Calculated properties

r2SCAN meta-GGA run on amorphous InGaZnO4 of low density (5.53 g/cm³), O atom (bonded to 2 In and 1 Ga; 2.54 Å from the defect) at interstitial H (charge +1; as a hydroxyl; nearest metals In at 2.7 Å, In at 2.7 Å, Ga at 2.9 Å, In at 3.6 Å and Ga at 4.0 Å) (remark: not checked against measurements; a learned potential made the glass; without the cell's charged background, about 0.2 eV higher per unit of positive charge; with the core hole its sign may differ) finished: initial-state ΔBE(O 1s) vs. the O mean in the defect-free film = -0.32 eV, initial-state O 1s core-level shift (CLS) from the same atom's binding energy in the pristine structure = 0.10 eV